r2SCAN run on CuMnSe2 in No. 115 finished: states at the Fermi level = 0.43 per eV per atom
r2SCAN+rVV10 run on Ba3Sr2Au4Zn2 in No. 164 finished: states at the Fermi level = 0.67 per eV per atom
r2SCAN run on Sr3CaRh in No. 12 finished: states at the Fermi level = 0.58 per eV per atom
r2SCAN run on Co2RuInC in No. 123 finished: states at the Fermi level = 0.36 per eV per atom
r2SCAN run on TaNb14In in No. 123 finished: states at the Fermi level = 1.12 per eV per atom
r2SCAN run on Ni6Co3S8 in No. 44 finished: states at the Fermi level = 0.63 per eV per atom
r2SCAN run on CrGeON in No. 123 finished: states at the Fermi level = 0.31 per eV per atom
r2SCAN run on Sc5Ge2Bi2 in No. 64 finished: states at the Fermi level = 0.67 per eV per atom
r2SCAN run on NbV3Ga2 in No. 12 finished: states at the Fermi level = 0.55 per eV per atom
r2SCAN run on Y6Ag5Sb in Immm finished: states at the Fermi level = 0.70 per eV per atom
r2SCAN run on Mg14CrAl in No. 187 finished: states at the Fermi level = 0.38 per eV per atom
r2SCAN run on Nb2Co2Ga in No. 127 finished: states at the Fermi level = 0.43 per eV per atom
r2SCAN run on Cu3ZnGe in P-1 finished: states at the Fermi level = 0.24 per eV per atom
r2SCAN run on CaNiCu in No. 8 finished: states at the Fermi level = 0.57 per eV per atom
r2SCAN run on CaAu5Zn in I-4m2 finished: states at the Fermi level = 0.30 per eV per atom
r2SCAN run on Pt5Ag2Zn in No. 139 finished: states at the Fermi level = 0.80 per eV per atom
r2SCAN run on Mg2Sn3 in Imma finished: states at the Fermi level = 0.39 per eV per atom
r2SCAN+rVV10 run on PdV2Te6 in No. 12 finished: states at the Fermi level = 0.63 per eV per atom
r2SCAN+rVV10 run on Ca2AgSb in No. 123 finished: states at the Fermi level = 0.26 per eV per atom
r2SCAN run on YPdTl in No. 189 finished: states at the Fermi level = 0.75 per eV per atom
r2SCAN run on ScMn2Si2 in No. 57 finished: states at the Fermi level = 0.48 per eV per atom
r2SCAN run on TiNbMo4 in Cmmm finished: states at the Fermi level = 0.54 per eV per atom
r2SCAN+rVV10 run on K2CuCrS4 in No. 70 finished: states at the Fermi level = 0.45 per eV per atom
r2SCAN+rVV10 run on K4LiPa3Se8 in No. 166 finished: states at the Fermi level = 0.41 per eV per atom